Calculated properties

Mg3Zn2S3Se2 [Cm, #8] was studied in r2SCAN meta-GGA, where its average electron effective mass equals 0.22 m_e. Within PBE+U, NaCr6Ag2O12 [P-3] is found to have a unit-cell parameter a of 9.282 Å and a lattice parameter c of 3.032 Å. ZrHf3Si4 [Pm] (+2.4% biaxial strain in the (001) plane, other dimensions held) was studied in DFT (PBE), where its mean NN distance equals 2.647 Å, its shortest center-to-vertex distance in the Zr coordination polyhedron equals 2.762 Å and its d_max from Zr to its first coordination shell equals 2.940 Å. V2Mn2O5F7 [C2, #5] was studied in r2SCAN meta-GGA, where its net spin moment equals 0.44 μ_B/atom. Ga6SbPTe4 [C2/m, #12] was studied in DFT (PBEsol), where its near-Fermi-level density of states (DOS, window half-width ≈ 0.4 eV) equals 0.339 states/eV per atom. Within DFT (PBEsol), SrPbHf2Se6 [Amm2, #38] is found to have a mass density of 7.090 g/cm3, a mean NN distance of 2.703 Å, a unit-cell parameter a of 5.286 Å, a unit-cell parameter b of 9.995 Å, a lattice parameter c of 9.980 Å and a mean Se-site bond distance (CN = 2) of 2.628 Å. GaAl2 [P-3m1, #164] (+3% [0001] uniaxial strain) was studied in DFT (PBEsol), where its cell volume per atom equals 17.0 Å3/atom. Experimentally, unstrained BeO (bromellite, P63mc) has a highest zone-centre phonon of 1097 cm⁻¹ (Raman). beryllium monoxide [P42/mnm, #136] (-2% equibiaxial strain in (001)) was studied in DFT (PBE) (remark: without LO-TO splitting), where its highest Γ-point phonon frequency equals 965 1/cm. Within DFT-LDA, TaWMo2Se8 [P-6m2] is found to have a near-Fermi-level density of states (DOS, window half-width ≈ 0.4 eV) of 0.201 states/eV per atom. ordered Mg0.5Cd0.5S [P3m1, #156] (-1% [11-20] uniaxial strain) was studied in CHGNet 0.3.0 (machine-learned potential), where its cell volume per atom equals 24.7 Å3/atom. In3GaNAs3 [Pmm2] was studied in r2SCAN meta-GGA, where its mass density equals 5.825 g/cm3, its mean NN distance equals 2.430 Å, its unit-cell parameter a equals 4.012 Å, its unit-cell parameter b equals 4.082 Å, its lattice parameter c equals 11.37 Å and its mean N-site bond distance (CN = 4) equals 2.231 Å. Within PET-OMat-S (machine-learned potential), Ca2FeVO6 [P4/mmm, #123] is found to have a bulk modulus B of 141 GPa. In experiments on SnS2 (P-3m1), the band gap is 2.1 eV (n-type). Within GW (G₀W₀@PBE), berndtite (stannic sulfide) [P-3m1, #164] ((0001) biaxial strain, ε_∥ = -3.6%, ε_⊥ = 0) is found to have a calculated energy band gap of 2.10 eV. Within MS2, W2Re2SSe7 [P3m1, #156] (remark: doubtful: it includes the strain energy of another functional's geometry) is found to have an E_f of -0.33 eV per atom. MnPt6Ni5 [P4/mmm] (+2% biaxial strain in the (001) plane, other dimensions held) was studied in DFT (PBE), where its net spin moment equals 0.83 μ_B/atom. Within DFT (PBEsol), ordered Sn0.25Ge0.125Si0.625 [Cmm2, #35] (remark: doubtful: the gap is so narrow that the bands may be inverted) is found to have an average electron effective mass of 0.36 m_e.